First-principles data

At the r2SCAN+rVV10 with HSE06 band edges level, ThSiO4 (110) contacted by W5Si3 (100) (remark: this method failed a lab check: a barrier's change between two metals on one substrate) shows an electron barrier of 2.15 eV and a hole barrier of 4.65 eV.

According to r2SCAN+rVV10, Au (111) in contact with MoN (0001) has a work of separation of 1.87 J/m², a work of adhesion (at most twice the metal's surface energy) of 1.87 J/m² and a spacing of 1.73 Å.

At the r2SCAN+rVV10 level, P42/mnm GeO2(100) on P3121 BaZnO2(10-10), fit 2 shows a work of separation of 0.920 J/m², a shortest distance across of 1.80 Å and an interface dipole of 0.921 eV.

At the r2SCAN+rVV10 level, ScAs (100)/MgO (100) (remark: this method failed a lab check: work of separation) shows a work of separation of 0.520 J/m².